r2SCAN+rVV10 predicts that r-BN (R3m) (at 600 K) has a lattice thermal conductivity of 120 W/(m K), an isotopically pure lattice thermal conductivity of 140 W/(m K), a lattice thermal conductivity in 100 nm grains of 90 W/(m K), a lattice thermal diffusivity of 37 mm²/s, an isochoric heat capacity of 3.31 MJ/(m³ K) and a heat capacity weighted anharmonic linewidth percent of frequency of 0.85.